Formula & Space group & System & Method & Remark & Mean electron mass [electron masses] \\
\hline
Pb2Ge8Se3STe6 & Cm & - & r2SCAN meta-GGA & - & 0.28 \\
Y2CI2 & R-3m & - & r2SCAN+D3(BJ) & - & 0.50 \\
Bi5Sb3O14 & P-1 & - & DFT (PBEsol) & - & 1.77 \\
MgBeZnTe3 & P3m1 & - & r2SCAN meta-GGA & - & 0.17 \\
BaMgLaBiO5 & Imm2 & - & WC & doubtful & 1.05 \\
Li2MgSnSe3S & Pc & - & r2SCAN meta-GGA & - & 0.40 \\
GeBiTe3 & P-31m & two-dimensional crystal, N = 2 layers & DFT-LDA & - & 0.09 \\
Mg2ZnN2 & C2/m & - & rev-vdW-DF2 & - & 0.18 \\
Y2BiSbO6 & R3 & - & r2SCAN meta-GGA & - & 0.66 \\
InAlGaP2As & C2 & - & DFT (PBEsol) & - & 0.10 \\
Li2TlAsS4 & I-42m & - & DFT (PBEsol) & - & 1.46 \\
Cd4HgSTe4 & R3m & - & r2SCAN meta-GGA & - & 0.06 \\
Cs3RbSc4S8 & R3m & - & WC & - & 0.63 \\
Rb2TiCl4Br2 & I4/mmm & - & DFT (PBEsol) & doubtful & 1.98 \\
RbNaHg2Br6 & R-3 & - & HSE12s+SOC & - & 0.50 \\
LuCuO2 & R-3m & - & MS1 & - & 0.66 \\
Al2SnBr6 & R3 & - & SOGGA11 & - & 2.96 \\
NbSe2IBr & P-1 & two-dimensional crystal, thickness 1 layer & HSE06+D3(BJ) & - & 0.81 \\
Pb2SnSSe2 & Imm2 & - & vdW-DF & doubtful: the gap is so narrow that the bands may be inverted & 0.12 \\
ZrOTe & P4/nmm & two-dimensional crystal, N = 2 layers & r2SCAN+D3(BJ) & - & 1.02 \\
BaPbCl4 & P4/mmm & - & DFT-LDA & - & 0.43 \\
BaSr2CaSb2O & I4mm & - & DFT-LDA & - & 0.17 \\
C3N2H4I & C2/m & two-dimensional crystal, N = 2 layers & r2SCAN+D4 & - & 5.65 \\
MgCu2Se2 & R-3m & - & HSEsol & - & 0.11 \\
GaAlTe3 & Cc & - & DFT (PBEsol) & - & 0.21 \\
K2HfH6 & P-62m & - & TASK & - & 1.81 \\
MgCdTeS & Cm & - & DFT-LDA & - & 0.14 \\
Cd2ZnSeTe2 & Cm & - & r2SCAN meta-GGA & - & 0.10 \\
CdBr2 & R-3m & sheet, 1 layer & HSE12s & - & 0.36 \\
SrAsH & P21/m & - & HISS & - & 0.41 \\
CaZnPH & R-3m & - & DFT-LDA & - & 0.43 \\
KSnFI2 & P21/m & two-dimensional crystal, thickness 1 layer & HISS & - & 0.36 \\